formula	case	functional	remark	core-level Zn 2p binding-energy shift (relative to its element's mean in the defect-free film) [eV]
amorphous InGaZnO4 quenched at 3 K/ps	Zn atom (neighbours O at 1.88, 1.91, 2.08 and 2.39 Å; nearest metal Zn at 3.08 Å; 2.67 Å from the defect) at interstitial H (charge +1; as a hydroxyl; nearest metals Zn at 2.6 Å, Ga at 2.6 Å, Zn at 2.7 Å, In at 2.8 Å and In at 3.2 Å)	r2SCAN ΔSCF	not checked against measurements; a learned potential made the glass; includes a lasting rearrangement of the glass; without the cell's charged background, about 0.2 eV higher per unit of positive charge	0.70